Simulation summary

We ran r2SCAN+rVV10 with independent particles and HSE06's gap on GaAlSb<sub>2</sub> in P-4m2 and found that its spread of the absorption onset energy E<sub>onset</sub> between polarisations is 0.03 eV, its IPA optical dielectric constant is 11.54, its photovoltaic efficiency limit for an absorber thickness of 500 nm is 24.7 % and its abs. coeff. (589 nm) is 3.69 per μm.
When Mg1 Si1 Te5 in I-4 is calculated with r2SCAN+rVV10 with independent particles and HSE06's gap, the spread of the absorption onset energy E<sub>onset</sub> between polarisations is 0.23 eV, the IPA optical dielectric constant is 12.15, the photovoltaic efficiency limit for an absorber thickness of 500 nm is 25.2 % and the abs. coeff. (589 nm) is 15.68 per μm.
We ran r2SCAN with independent particles and HSE06's gap on Cd<sub>2</sub>Nb<sub>2</sub>O<sub>7</sub> (cadmium pyroniobate) in Fd-3m (gap: HSE06, wavelength: 589, thickness: 500) and found that its spread of the absorption onset energy E<sub>onset</sub> between polarisations is 0.00 eV, its abs. coeff. (589 nm) is 0.00 per μm, its photovoltaic efficiency limit for an absorber thickness of 500 nm is 0.0 %, its IPA optical dielectric constant is 5.16 and its Abbe number is 19.7.
We ran r2SCAN+rVV10 with independent particles and HSE06's gap on KInBr<sub>2</sub> in P2<sub>1</sub>/m (gap: HSE06, wavelength: 589, thickness: 500) and found that its spread of the absorption onset energy E<sub>onset</sub> between polarisations is 2.83 eV, its photovoltaic efficiency limit for an absorber thickness of 500 nm is 31.4 % and its IPA optical dielectric constant is 4.74.
We ran r2SCAN with independent particles and HSE06's gap on schiavinatoite (NbBO<sub>4</sub>) (gap: HSE06, wavelength: 400, thickness: 500) and found that its spread of the absorption onset energy E<sub>onset</sub> between polarisations is 0.20 eV, its abs. coeff. (400 nm) is 0.00 per μm, its photovoltaic efficiency limit for an absorber thickness of 500 nm is 0.0 %, its IPA optical dielectric constant is 4.99 and its Abbe number is 27.1.
When MgZnIn<sub>4</sub>Ge<sub>2</sub>N<sub>8</sub> in Pm (gap: own, wavelength: 589, thickness: 500) is calculated with r2SCAN with independent particles and r2SCANh's gap, the spread of the absorption onset energy E<sub>onset</sub> between polarisations is 0.08 eV, the abs. coeff. (589 nm) is 4.39 per μm, the photovoltaic efficiency limit for an absorber thickness of 500 nm is 24.5 % and the IPA optical dielectric constant is 5.64.
When InS (indium monosulfide) in P6<sub>3</sub>/mmc is calculated with r2SCAN+rVV10 with independent particles and HSE06's gap, the spread of the absorption onset energy E<sub>onset</sub> between polarisations is 1.36 eV, the IPA optical dielectric constant is 6.53, the photovoltaic efficiency limit for an absorber thickness of 500 nm is 24.5 % and the abs. coeff. (589 nm) is 2.13 per μm.
We ran r2SCAN with independent particles and HSE06's gap on Li2CuIn2AlTe6 in I-42d (gap: HSE06, wavelength: 248, thickness: 500) and found that its spread of the absorption onset energy E<sub>onset</sub> between polarisations is 0.08 eV, its abs. coeff. (248 nm) is 85.37 per μm, its photovoltaic efficiency limit for an absorber thickness of 500 nm is 20.1 % and its IPA optical dielectric constant is 7.08.
When RbTe<sub>2</sub>O<sub>6</sub> in R-3m (gap: HSE06, wavelength: 589, thickness: 500) is calculated with r2SCAN with independent particles and HSE06's gap, the spread of the absorption onset energy E<sub>onset</sub> between polarisations is 0.52 eV, the abs. coeff. (589 nm) is 9.83 per μm, the photovoltaic efficiency limit for an absorber thickness of 500 nm is 28.1 % and the IPA optical dielectric constant is 4.99.
We ran r2SCAN with independent particles and HSE06's gap on YSiBrF<sub>4</sub> in P2<sub>1</sub>/m and found that its spread of the absorption onset energy E<sub>onset</sub> between polarisations is 3.24 eV, its IPA optical dielectric constant is 2.67, its photovoltaic efficiency limit for an absorber thickness of 500 nm is 4.0 % and its abs. coeff. (589 nm) is 0.00 per μm.
When Ta<sub>2</sub>V<sub>4</sub>O<sub>9</sub> in Pbcn is calculated with r2SCAN+U with independent particles and r2SCAN+U's gap, the spread of the absorption onset energy E<sub>onset</sub> between polarisations is 0.03 eV, the IPA optical dielectric constant is 6.18, the abs. coeff. (589 nm) is 13.07 per μm and the photovoltaic efficiency limit for an absorber thickness of 50 nm is 19.3 %.
We ran r2SCAN+U with independent particles and HSE06's gap on MnFe<sub>2</sub>TiO<sub>6</sub> in R3 (gap: HSE06, wavelength: 589, thickness: 30) and found that its spread of the absorption onset energy E<sub>onset</sub> between polarisations is 0.00 eV, its abs. coeff. (589 nm) is 0.00 per μm, its photovoltaic efficiency limit for an absorber thickness of 30 nm is 12.1 % and its IPA optical dielectric constant is 6.12.